Computed values

r2SCAN+rVV10 run on Y5Sb4Te [I4/mmm, No. 139], 121Sb Mössbauer spectrum finished: site-averaged isomer shift δIS (rel. to InSb) = 1.56 mm/s
DFT-r2SCAN run on Ru2V2Y [I4/mmm, No. 139] finished: average Bader volume of Y = 15.5 Å³, average Bader volume of V = 11.7 Å³, average Bader volume of Ru = 24.5 Å³
DFT-r2SCAN run on AlKSi3O8 [P-1, No. 2] finished: electric field gradient Vzz at K = 1.48 ×10²¹ V/m², asymmetry parameter η of the K EFG tensor = 0.76, modulus of the potassium nuclear quadrupole coupling e²Qq/h = 2.16 MHz, K NQR frequency ν_NQR (highest line) = 1.18 MHz, electric field gradient Vzz at Al = -0.78 ×10²¹ V/m², asymmetry parameter η of the Al EFG tensor = 0.33
DFT-r2SCAN run on Al3AuIr2Hf3 [P-62m, No. 189] finished: rigidity modulus = 86.6 GPa, elastic modulus (E) = 223 GPa, Poisson's ratio = 0.29, density = 12.7 g/cm³, bulk modulus B = 174 GPa, universal anisotropy = 0.35
r2SCAN+U run on MoHfSr2O6 [P21/c, No. 14] finished: mean net atomic charge of Sr from Bader analysis = 1.62 e, mean net atomic charge of Hf from Bader analysis = 2.66 e, mean net atomic charge of Mo from Bader analysis = 2.36 e, mean net atomic charge of O from Bader analysis = -1.38 e
DFT-r2SCAN run on Li2Cr3PaN6 [C2/m] finished: mean atomic volume = 9.8 Å3/atom
DFT-r2SCAN run on AuAgPdMg [F-43m, No. 216] finished: 450 nm reflectance = 50 %, 550 nm reflectance = 62 %, 633 nm reflectance = 69 %, 650 nm reflectance = 72 %
r2SCAN+U run on MgZnNiF6 [P-31c] finished: shortest Mg–F bond length = 1.98 angstrom, shortest Ni–F bond length = 2.03 angstrom, shortest Zn–F bond length = 2.03 angstrom
DFT-r2SCAN run on Mg2TiGa [P4/mmm] finished: rigidity modulus = 51.9 GPa, elastic modulus (E) = 125 GPa, Poisson's ratio = 0.20, density = 3.84 g/cm³, bulk modulus B = 70.5 GPa, universal anisotropy = 0.42
r2SCAN+rVV10 run on Sr5P3F [P63/mcm, No. 193] finished: electric field gradient Vzz at P = 1.93 ×10²¹ V/m², asymmetry parameter η of the P EFG tensor = 0.64, electric field gradient Vzz at F = 1.85 ×10²¹ V/m², asymmetry parameter η of the F EFG tensor = 0.00
DFT-r2SCAN run on Ga2Mg5As6 [Pbam, No. 55] finished: mean atomic volume = 20.5 Å3/atom
DFT-r2SCAN run on NpBiN [P4/nmm, No. 129] finished: magnetization = 0.60 T, degree of spin polarisation at the Fermi energy = 74 %
r2SCAN+U run on SrCaCoP2O8 [P-1, No. 2] finished: C11 = 122 GPa, C12 = 55.3 GPa, C13 = 64.2 GPa, C22 = 166 GPa, C23 = 54.5 GPa, C33 = 140 GPa
r2SCAN+rVV10 run on Sn2TeSe6 [C2/m, No. 12] finished: C46 = 11.2 GPa
DFT-r2SCAN run on PaSr6O8 [Fm-3m, No. 225] finished: density of states effective mass for electrons = 1.4 m₀, conduction-band effective DOS at 300 K = 4.3e+19 cm^-3, energy difference from the first conduction band to the next with the same spin = 0.00 eV, effective mass (holes) = 4.7 m₀, hole DOS effective mass = 2.9 m₀, NV (300 K) = 1.3e+20 cm^-3
DFT-r2SCAN run on W2Sr5N7 [P-1, No. 2] finished: B0 = 74 GPa
DFT-r2SCAN run on IrCsO4 [C2/c, No. 15] finished: E_hull = 19 meV atom⁻¹, cohesive energy = 4.20 eV per atom, density = 5.39 g/cm³, spin-orbit-corrected formation energy per atom = -1.015 eV per atom
DFT-r2SCAN run on Pd3IrLa2Sb4 [P-4m2, No. 115] finished: 450 nm reflectance = 44 %, 550 nm reflectance = 47 %, 633 nm reflectance = 49 %, 650 nm reflectance = 48 %
r2SCAN+U+rVV10 run on CrHI4 [C2/c] finished: magnetic transition temperature (MFA) = 103 K, asymptotic Curie temperature = 103 K, width of the magnon spectrum = 34 meV
DFT-r2SCAN run on MgCsH3 [Pmmn, No. 59] finished: E_hull = 0.0 meV atom⁻¹, cohesive energy = 2.22 eV per atom, density = 3.07 g/cm³
r2SCAN+rVV10 run on C12H8FN3 [P-1, No. 2] finished: C45 = 0.3 GPa, C46 = 0.1 GPa, C56 = 1.4 GPa
r2SCAN+U run on NiPtIrO6 [P-31c] finished: E_form = -0.82 eV per atom
DFT-r2SCAN run on AgZnAl6 [Amm2] finished: C11 = 132 GPa, C12 = 67.4 GPa, C13 = 77.2 GPa, C22 = 158 GPa, C23 = 50.9 GPa, C33 = 153 GPa
DFT-r2SCAN run on PdTi8Si2Sb4 [I-42m, No. 121] finished: mean atomic volume = 17.7 Å3/atom
DFT-HSE06 run on RhBiLi4O6 [C2, No. 5] finished: calculated energy gap = 2.23 eV
DFT-r2SCAN run on Sc5Cu2Te [I4/mcm] finished: mean net atomic charge of Sc from Bader analysis = 1.32 e, mean net atomic charge of Cu from Bader analysis = -2.21 e, mean net atomic charge of Te from Bader analysis = -1.90 e
r2SCAN+U run on UInLiBr6 [P-31c, No. 163] finished: occupation n_4p per Br atom = 5.3, normalized first moment of the occupied Br 4p projected density of states about the VBM = -2.55 eV
r2SCAN+rVV10 run on KFeAs [P4/nmm] finished: mean atomic volume = 22.5 Å3/atom
DFT-r2SCAN run on RuSr2O4 [I41/acd, No. 142] finished: average Bader volume of Sr = 16.3 Å³, average Bader volume of Ru = 10.3 Å³, average Bader volume of O = 13.3 Å³
r2SCAN+U run on WMnO3F2 [Cmcm, No. 63] finished: B0 = 96 GPa
DFT-r2SCAN run on Y4GeSeS2 [P2/m, No. 10] finished: calculated energy gap = 0.00 eV
DFT-r2SCAN run on Sn2V3Nb3 [R32, No. 155] finished: C11 = 218 GPa, C12 = 128 GPa, C13 = 110 GPa, C33 = 192 GPa, C44 = 60.6 GPa, C14 = 8.7 GPa